Simulation summary

InSbTe₃, isolated sheet | MACE-MPA-0 (machine-learned potential) (remark: without LO-TO splitting) | top zone-centre optical mode 173 cm^-1
rhombohedral NbTaCN (R3m) | DFT (PBEsol) | basal-plane ρλ 6.794 10⁻¹⁶ Ω m² | bulk resistivity × MFP, c direction 18.11 10⁻¹⁶ Ω m²
trigonal Cd₄Se₃Te (P3m1) | DFT (PBE) (remark: doubtful: it includes the strain energy of another functional's geometry) | enthalpy of formation -0.5 eV/atom
orthorhombic GeSc₂SeTe₃ (Imm2), under 3 GPa pressure | HSE03 | calculated Eg (direct) 0.714 eV